Simulation summary

compound, system, functional, remark, d(Mo–Cl) of the reacting pair at the TS [Å], d(Cl–W) of the reacting pair at the TS [Å], d(Mo–O) of the reacting pair at the TS [Å]
W(110) surface covered by half a monolayer of oxygen on triply coordinated sites in a (2×1) pattern, "reaction MoCl5 → MoCl4* + Cl* at a full inhibitor layer of butanethiol (bound by BuSH → C4H9S* + ½ H2; 5.3 per nm²), A = 1.70 nm² per cell", r2SCAN+rVV10, "an inhibitor lifts off the surface, over an unknown barrier; an unconfirmed saddle; includes a rearrangement of the surface; the inhibitors move aside, over an unknown barrier", 2.69, 3.27, 4.14